Calculated properties

Task: estimate the DD-PBE0 on HSE06 geometries result for the complex formed by a substitutional calcium impurity at the aluminum site and a substitutional carbon impurity at the aluminum site (Ca$_{\mathrm{Al}}$–C$_{\mathrm{Al}}$) in α-Al$_2$O$_3$ (#167) (charge state +1, total spin 1/2, approximate point group C1) (remark: a lower, rearranged state exists).
Answer: total spin population on the Al atoms -0.01 electrons, total spin population on the C atoms 0.00 electrons, total spin population on the Ca atoms 0.02 electrons and total spin population on the O atoms 0.99 electrons

Q: What does DD-PBE0 on HSE06 geometries give for the complex formed by a substitutional sulfur impurity at the nitrogen site and a substitutional magnesium impurity at the aluminum site (S$_{\mathrm{N}}$–Mg$_{\mathrm{Al}}$) in wurtzite AlN (q = +1, S = 1/2, approximate Cs symmetry)?
A: The total spin population on the Al atoms is 0.00 electrons, the total spin population on the Mg atoms is 0.03 electrons, the total spin population on the N atoms is 0.92 electrons and the total spin population on the S atoms is 0.05 electrons.